r2SCAN run on RhZn (Pm-3m) finished: density = 10.50 g/cm³, decomposition energy (negative if stable) = -40 meV atom⁻¹, E_coh = 3.89 eV atom⁻¹, density of states at the Fermi energy = 0.47 per eV per atom
r2SCAN run on V3Zn (Cmmm) finished: density = 6.77 g/cm³, decomposition energy (negative if stable) = 8 meV atom⁻¹, density of states at the Fermi energy = 0.88 per eV per atom
r2SCAN run on Ca2Pd6As5 (I4/mmm) finished: density = 7.59 g/cm³, decomposition energy (negative if stable) = 41 meV atom⁻¹, E_coh = 4.01 eV atom⁻¹, density of states at the Fermi energy = 0.44 per eV per atom
r2SCAN run on LaAgSe2 (P21/c) finished: density = 6.60 g/cm³, decomposition energy (negative if stable) = -14 meV atom⁻¹, E_coh = 4.50 eV atom⁻¹